compound, space group, functional, E_f [eV/atom]
Mg₂TaWN₅, #8, r²SCAN, -0.94
Na₃FeO₂, #12, r²SCAN, -1.26
CsLi₃Hg₂S₄, #119, r²SCAN, -1.00
CuGaI₄, #82, r²SCAN, -0.48
LiY₃Mg₃Al₂, #189, GGA-PBE, -0.25
LiNbBr6, R-3, r2SCAN+D4, -1.17
Lu₃TaO₇, #160, r2SCANh, -3.54
LiAu2, Fd-3m, r²SCAN, -0.33
MgNbF6, Fm-3m, r²SCAN, -3.47
RbCa₂InI₆, #31, r2SCAN+rVV10, -1.54
Y₃Co₃Sb₄, #43, r²SCAN, -0.64
Ba₂La₂Rh₇, #164, r²SCAN, -0.41
LiCu2NbS4, I-4, r²SCAN, -0.88
β-Ni₂As₂O₇, -, r2SCAN+U, -1.38
NpNiGa, #189, r²SCAN, -0.49
Cs2CuNbSe4, Fddd, r2SCAN+rVV10, -1.16